First-principles data

single Mo adatom at a close-packed step on Mo(110) with 50% Al in the edge row, at every other site; r2SCAN+rVV10 (remark: this method missed its lab check on barriers; the adatom is metastable, as it's lower once it enters or rearranges the surface; the slab's magnetism may be an artefact; the added element's arrangement is assumed); upper-terrace diffusion barrier (hopping) 0.626 eV; step-edge diffusion barrier (hopping along the step's foot) 0.709 eV; energy barrier for an adatom at the upper step edge to hop down to the lower terrace 1.969 eV; excess energy of the hop-down transition state over the terrace-hop transition state 1.812 eV; exchange barrier for interlayer transport down the step, measured from the upper-edge site 0.646 eV; Ehrlich–Schwoebel barrier for exchange (step-descent saddle energy minus terrace saddle energy) 0.489 eV
H atom transfer from adsorbed CH3N(CH2)CHCH(CH3)O to the Si-terminated NiSi2(111) surface, leaving CH3CH(O)CHN(CH2)CH2*; harmonic transition-state theory on r2SCAN+rVV10//rev-vdW-DF2 (remark: the same calculation in rev-vdW-DF2 missed its lab check on barriers; the barrier may be too low, as DFT didn't follow the whole path); log10 of the forward rate constant in s⁻¹ at 200 °C 4.6; log10 of the forward rate constant in s⁻¹ at 300 °C 5.9; log10 of the forward rate constant in s⁻¹ at 400 °C 6.9; log10 of the reverse reaction rate per site in s⁻¹ at unit coverages and 300 °C 5.6
clean Si0.75Ge0.25(001)-2×1, band of the rock of GeH3 bonded to Si (mixed with the motion of the slab's own bonds; 2 modes per cell) at the reacting site after the step GeH4(g) → GeH3* + H* (at the two atoms of one dimer (bare Si and bare Si)), 2.4 nm² cell; r2SCAN+rVV10 (remark: not checked against measurements; this method's intensities are noisy on Si and Ge, and weak ones by twofold or more; the product may have lower forms); IR band intensity per simulation cell (electric field along the surface normal) 1.3 km/mol
the reaction Si2* → 2 Si* on Al-terminated Al3Ti(110); r2SCAN+rVV10//rev-vdW-DF2 (remark: not checked against measurements); reaction energy with each species adsorbed separately -0.22 eV